Computed values

When Zn4CoO5 in P3m1, trigonal is calculated with r2SCAN+U, the m_e* in the ab plane is 0.23 m_0 and the m_e*[001] is 0.31 m_0.
We ran DFT-r2SCAN on Tl4CdV5O15Cl in P4, tetragonal and found that its m_e* in the ab plane is 6.8 m_0.
We ran DFT-r2SCAN on In3AsO7 in C2221, orthorhombic and found that its m_e*[001] is 0.21 m_0, its electron effective mass along the a axis is 0.21 m_0 and its conduction-band effective mass along b is 0.22 m_0.
When C6H6S6 in P21/c, monoclinic is calculated with r2SCAN+rVV10, the conduction-band effective mass along b is 0.82 m_0, the conduction-band effective mass at 10° from the c axis is 3.3 m_0 and the effective electron mass at 10° to the a* axis is 4.2 m_0.
When Rb2KTlF4 in P2/m, monoclinic is calculated with DFT-r2SCAN, the effective electron mass at 7° to the a* axis is 0.57 m_0, the conduction-band effective mass along b is 0.64 m_0 and the conduction-band effective mass at 7° from the c axis is 1.1 m_0.
When BiAsS3 in Pnma, orthorhombic is calculated with r2SCAN+rVV10, the conduction-band effective mass along b is 0.14 m_0, the electron effective mass along the a axis is 0.41 m_0 and the m_e*[001] is 2.7 m_0.
When C8H6ClNO4 in P-1, triclinic is calculated with r2SCAN+rVV10, the electron effective mass along a direction 17° from [111] is 3.0 m_0, the electron effective mass at 23° from the a axis is 5.5 m_0 and the effective electron mass at 19° to the b* axis is 28 m_0.
We ran r2SCAN+U on pseudobrookite iron(III) titanate and found that its electron effective mass along the a axis is 7.0 m_0, its m_e*[001] is 15 m_0 and its conduction-band effective mass along b is 18 m_0.